Simulation summary

| compound | space group | case | method | remark | result |
|---|---|---|---|---|---|
| hexagonal Xe | P6₃/mmc | at a pressure of 3 GPa | HSE06+D3 | - | V/N 45.5 A^3/atom |
| Pt4CuZn3 | I4/mmm | - | r2SCAN | - | lattice parameter along the a axis 4.016 Å; lattice parameter c 13.90 Å; D_calc 15.40 g cm⁻³; mean nearest-neighbour distance 2.652 Å |
| Ti3CoPd2Ge3 | Amm2 | +1% biaxial strain in the (001) plane | r2SCAN | - | V/N 15.0 A^3/atom |
| Nb3Ru3Ga2 | R3m | - | optB88-vdW | - | calculated band gap 0.00 eV |
| MoPt2Se4STe | Cm | - | PBEsol | - | V/N 20.4 A^3/atom |
| cubic Al1 Co1 Pt1 Ti1 | F4̄3m | +2.4% [001] uniaxial strain | PBEsol+DMFT | - | largest persistent d-electron local moment in the paramagnet 1.065 μB; maximum equal-time d-shell moment 1.592 μB |
| hexagonal O1 Sn1 | P6₃mc | at the lattice parameters of PbO | r2SCAN+rVV10 | - | mean nearest-neighbour distance 2.113 Å; mean bond length between the Sn site and its 4 nearest neighbours 2.312 Å |
| monoclinic Pt1 Se4 Ta1 | C2/m | - | LDA | - | mean density of states in a window of roughly ±0.2 eV centred on E_F 0.530 states/eV per atom |
| rhombohedral In5 N4 Sb1 | R3m | - | MS1 | - | mean density of states in a window of roughly ±0.2 eV centred on E_F 0.130 states/eV per atom |
| hexagonal Mg1 O3 Pd1 | P6₃/mmc | - | MGGAC | - | electron band mass 1.58 m₀ |
| tetragonal Ag4 Au4 Pb1 | I4/mmm | - | PBEsol | - | V/N 17.9 A^3/atom |
| NiMo7 | P4/mmm | on the lattice of TiMo7 | MS0 | - | calculated band gap 0.00 eV |
| monoclinic Cu5 Ni1 Ru2 | C2/m | at a pressure of 20 GPa | r2SCAN | - | longest center-to-vertex distance in the Ni coordination polyhedron 2.897 Å; volume change -7.819 % |
| NaMgSb | P4/nmm | +1% uniaxial strain along [110] | HSE06@PBE | - | calculated minimum direct band gap 1.743 eV |
| tetragonal Ca2 Ge1 O4 | I4/mmm | at a pressure of 16 GPa | rigid-ion Morse (force field) | - | B_0 242 GPa |
| triclinic C₁₇H₂₂B₁₀ | P1̄ | at a pressure of 0.5 GPa | HSE06+D3(BJ) | doubtful: the cell isn't fully relaxed | electron band mass 4.24 m₀ |